1. trigonal ordered In₀.₇₅Al₀.₂₅Sb (No. 156), neutral Sb_In (site 1 of 3), 32-atom cell, chemical potentials of the pure elements: r²SCAN (remark: doubtful) formation energy 1.68 eV
2. rhombohedral ordered Sn₀.₂Ge₀.₈S₀.₄Se₀.₆ (No. 160), neutral V_Ge (site 1 of 4), 40-atom cell, chemical potentials of the pure elements: HSE (remark: doubtful: it includes the strain energy of another functional's geometry) formation energy -0.13 eV
3. orthorhombic VRuCoNi intermetallic (No. 47), neutral v_V, 32-atom cell, chemical potentials of the pure elements: SevenNet-l3i5 (machine-learned potential) formation energy 1.90 eV
4. α-NbO2 (I41/a), neutral Nb vacancy (site 1 of 2), 48-atom cell, O-rich: HSE (remark: doubtful: it includes the strain energy of another functional's geometry) formation energy -4.19 eV
5. rhombohedral titanium hafnium niobium carbide (TiHf₂NbC₄) (No. 160), neutral V_C (next to 6 Hf), 32-atom cell, chemical potentials of the pure elements: r²SCAN formation energy 1.67 eV
6. tetragonal Al₈NP₇ (No. 115), neutral V_Al (next to 4 P), 64-atom cell, chemical potentials of the pure elements: GGA-PBEsol formation energy 4.76 eV
7. monoclinic Pd₂Cu₃ intermetallic (No. 12), neutral Oᵢ, 30-atom supercell, Cu-rich conditions: HSE (remark: doubtful: it includes the strain energy of another functional's geometry) formation energy 0.96 eV
8. cubic TbRuGa₃ intermetallic (No. 221), neutral V_Ru, 30-atom cell, chemical potentials of the pure elements: r²SCAN (remark: doubtful: it includes the strain energy of another functional's geometry) formation energy 2.31 eV